- tetragonal Al₂Hf₆O (space group I4/mmm): r2SCAN magnetic moment 0.0 μB per atom
- NaPd3O4 (space group Pm-3n): PBE magnetic moment 0.0 μB per atom
- cubic Mg₂MnRh (space group Fm3̄m): r2SCAN magnetic moment 0.0 μB per atom
- PbIF (space group P4/nmm): optB86b-vdW magnetic moment 0.0 μB per atom
- monoclinic diarsenic trisulfide (space group C2): r2SCAN+rVV10 magnetic moment 0.0 μB per atom
- cubic FeMnO₆Sr₂ (space group Fm3̄m): r2SCAN+U magnetic moment 0.8 μB per atom
- LiFeNi2 (space group Fm-3m): r2SCAN magnetic moment 1.2 μB per atom
- hexagonal BaCdGe (space group P6̄m2): r2SCAN magnetic moment 0.0 μB per atom